DFT results

Calculations on bis(N,N'-diisopropylacetamidinato)manganese adsorbed on hydroxylated α-Al2O3(0001), with 15.3 bridging OH per nm² (0.73 intact molecules per nm²) with r2SCAN+rVV10 (remark: not checked against measurements) yield an adsorption energy E_ads (negative = exothermic) of -1.27 eV. Calculations on polar orthorhombic (Pca21) HfO2 with Sr on 3.12% of the cation sites and compensating vacancies on 1.56% of the O sites (Hf31SrO63 SQS (one configuration), (001) film, in-plane strain -3% biaxial, single domain, long axis labelled 1, polarization axis labelled 3 with its sense taken from the fluorite parent) with r2SCAN+rVV10 (remark: not checked against measurements) yield an elastic stiffness C11 of 478 GPa, an elastic stiffness C22 of 388 GPa, an elastic stiffness C33 of 428 GPa, an elastic stiffness C23 of 155 GPa, an elastic stiffness C13 of 152 GPa and an elastic stiffness C12 of 215 GPa. Calculations on a Ga atom (with a share of the trapped electrons; neighbours O at 1.90, 1.94 and 1.97 Å; nearest metal In at 2.75 Å; 1.58 Å from the defect) at an O vacancy (charge 0; the missing O was bonded to 3 In and 1 Ga; nearest metals Ga at 1.6 Å, In at 1.9 Å, In at 2.4 Å, In at 2.4 Å and Ga at 3.5 Å) in In-Ga-Zn oxide (amorphous, 2:1:2 metal atomic ratio) with r2SCAN ΔSCF (remark: not checked against measurements; a learned potential made the glass) yield a Ga 2p binding energy relative to the average for gallium in the defect-free film of -0.32 eV. Calculations on non-polar orthorhombic (Pbcn) HfO2 (stress-free) with HSE06 on r2SCAN+rVV10 geometries (remark: not checked against measurements) yield a highest occupied electronic level measured from that of the polar Pca2_1 structure, with energies lined up at the anions of -0.39 eV and a CBO with respect to the polar Pca21 phase, aligned at the anions of 0.00 eV. Calculations on the band of the Si-O stretch of OH bonded to Si (2 modes per cell) at the reacting site before the step O-H* + HfCl4 → O-HfCl3* + HCl on OH/H-terminated Si(100)-(2×1) (one of each per dimer, all OH on the same side of the dimer row) (slab model with a cell area of 1.2 nm²) with rev-vdW-DF2 yield a mean length of the bonds involved in the stretch of 1.685 Å. With r2SCAN with half a core hole, we obtain for an O atom (neighbours Zn at 1.94 Å (which has 3 O), Zn at 2.06 Å (3 O), In at 2.20 Å (5 O), In at 2.21 Å (5 O); 2.78 Å from the defect) at an O vacancy (charge +2; the missing O was bonded to 1 In and 3 Zn; nearest metals In at 2.0 Å, Zn at 2.0 Å, Zn at 2.3 Å, Zn at 3.1 Å and Zn at 3.2 Å) in amorphous InGaZnO4 of low density (4.75 g/cm³) (1 eV broadening, energy scale calibrated to ZnO's measured peak) (remark: such values missed their lab check; a learned potential made the glass) an E_onset (O K-edge, σ = 0.25 Mb) of 531.72 eV, a center of mass of the O K-edge XAS spectrum between 528 and 548 eV of 538.48 eV, a location of the 1st of 3 maxima in the O K-edge absorption cross-section of 534.2 eV, an O K-edge absorption peak energy (2nd of 3 peaks) of 536.0 eV and an O K-edge absorption peak energy (3rd of 3 peaks) of 543.9 eV. With r2SCAN-D4/SMD//B3LYP-D4 with 12 explicit outer waters, we obtain for the aqueous half-reaction [Co(C2H7NO)(H2O)4]³⁺ + e⁻ ⇌ [Co(C2H7NO)(H2O)4]²⁺ (ligand, in any protonation state: ethanolamine) (remark: the method's mean absolute error on like measurements is 0.30 V) an E°_red (vs. SHE) of 0.68 V. With RPBE//r2SCAN+rVV10, we obtain for the etch step (*O)3SiF + PF5(g) → (*O)2SiF2 + *OPF4 (PF5 breaking the Si-O back bond) on noncrystalline SiO2 surface with 4.1 OH per 100 Å² (fourfold-coordinated Si, initially 1.56 Å from F and 1.61/1.62/1.63 Å from its O neighbors, 1.61 Å bond dissociates, 1.45 nm² simulation cell) (remark: not checked against measurements; one patch of a glass that a learned potential made; one site of one small amorphous model; the surface is metastable, as it has a lower form) an adsorption energy E_ads before reaction (negative = exothermic) of 0.04 eV, a product energy minus the sum of the isolated reactant energies of 0.89 eV and an energy of reaction from isolated reactants to product at the most favorable site sampled of -0.83 eV.